NbP in I41md, +2% biaxial strain in the (001) plane by MS2 → volume per atom 16 A^3/atom
rhombohedral ZrHf2Ge2O10 in R3m, rhombohedral by PET-OMat-S (machine-learned potential) → volume per atom 10 A^3/atom
monoclinic MoWN2 in C2/m, monoclinic, +1% [010] uniaxial strain by GGA-PBE → volume per atom 10 A^3/atom
Cs4BaBr6 in R-3c by GGA-PBE → volume per atom 48 A^3/atom